First-principles data

With r2SCAN meta-GGA, we obtain for a sheet of Ta2Nb2SSe7 (remark: doubtful) a vacuum work function of 4.93 eV.
With DFT (PBEsol), we obtain for a freestanding sheet of HfSnS2Se2 (remark: doubtful) a vacuum work function of 6.06 eV.
Calculations on a freestanding sheet of ordered Zr0.5Ti0.5Se2 (+2% biaxial strain in its plane) with DFT-LDA (remark: doubtful: the k-mesh, or the interpolation on it, may be too coarse) yield a vacuum work function of 5.49 eV.
Calculations on a sheet of Pt2STe (+1% uniaxial strain along a shortest lattice vector, other dimensions held) with DFT (PBEsol) (remark: doubtful) yield a vacuum work function of 4.63 eV.
With DFT-LDA, we obtain for a sheet of VNbS4 (+1% biaxial strain in its plane) a vacuum work function of 6.28 eV.
Calculations on a freestanding sheet of ordered SnS0.5Se1.5 (on the lattice of Mo2SSe3) with DFT (PBE) yield a vacuum work function of 5.42 eV.
With DFT (PBEsol), we obtain for a sheet of CoCl2 a vacuum work function of 5.86 eV.
Calculations on a freestanding sheet of niobium diselenide with DFT (PBEsol) yield a vacuum work function of 5.58 eV.
With DFT (PBEsol), we obtain for a freestanding sheet of ordered NbSe1.5S0.5 (+1.5% biaxial strain in its plane) a vacuum work function of 5.75 eV.
With DFT (PBEsol), we obtain for a sheet of Hf2TiSe3Te3 (+1% biaxial strain in its plane) a vacuum work function of 4.98 eV.
With DFT (PBE), we obtain for a sheet of BiNbSe4 a vacuum work function of 5.74 eV.
With DFT (PBE), we obtain for a freestanding sheet of hafnium niobium sulfide HfNbS4 (+1% biaxial strain in its plane) a vacuum work function of 5.42 eV.